Formula  Space group  Theory  Remark  ΔE_mix vs. Cm ScGa3Al3N7 and Cm ScIn3Al3N7 [meV/atom]
ScInGa2Al3N7  Cm  HSE06  doubtful: it includes the strain energy of another functional's geometry  3.001